{"formula": "marcasite FeS₂", "case": "-1.5% [001] uniaxial strain", "xc": "DFT-PBEsol", "maximum first-shell bond length around iron [angstrom]": 2.202, "⟨ε_⊥⟩ [%]": 0.368}